First-principles data

DD-r2SCANH predicts that monoclinic C16H11BrO in P21/c has a calculated E_g (direct) of 3.865 eV. SCAN gives monoclinic BaAg2GeSSe3 in Cm a calculated E_g (direct) of 0.983 eV. r2SCANh predicts that monoclinic LuS2 in P21/c has a calculated E_g (direct) of 2.305 eV. SCAN0 predicts that orthorhombic PbHgSe2 in Pmc21 has a calculated E_g (direct) of 2.424 eV and a 50th-percentile optical transition energy of 5.206 eV. hybrid DFT (HSE06) gives rhombohedral LaCsSeTe in R3m a calculated E_g (direct) of 2.882 eV, a VRH shear modulus G of 16.39 GPa, a modulus of elasticity (Hill average) of 41.35 GPa, an elastic tensor component C11 of 53.25 GPa, an elastic tensor component C12 of 16.38 GPa and an elastic tensor component C13 of 17.65 GPa. DD-r2SCANH gives orthorhombic CsPbBr3 in Pnma a calculated E_g (direct) of 4.787 eV. SCAN+rVV10 gives monoclinic ordered Zr0.5Ti0.5S1.5Se0.5 in Cm a calculated E_g (direct) of 0.246 eV. r2SCAN+SOC predicts that rhombohedral Mg3Hg4Se7 in R3m (remark: doubtful: the gap is so narrow that the bands may be crossed or inverted) has a calculated E_g (direct) of 0.022 eV. HSE06@PBE predicts that Rh2O3(II)-type indium oxide (+3.6% [001]/[010] shear strain) has a calculated E_g (direct) of 2.388 eV. Experiment gives unstrained In2O3 (bixbyite, Ia-3) a band gap of 2.9 eV (direct). r2SCAN+rVV10 predicts that tetragonal ordered In0.2Ga0.4Al0.4P in I-4m2 (-4.5% (001) biaxial strain, out-of-plane dimension fixed) has a calculated E_g (direct) of 1.554 eV. rMGGAC predicts that triclinic CH7Ga3O in P-1 has a calculated E_g (direct) of 3.195 eV. SCC-DFTB+LJ (tight binding) predicts that monoclinic C25H23NO in C2 has a calculated E_g (direct) of 2.205 eV.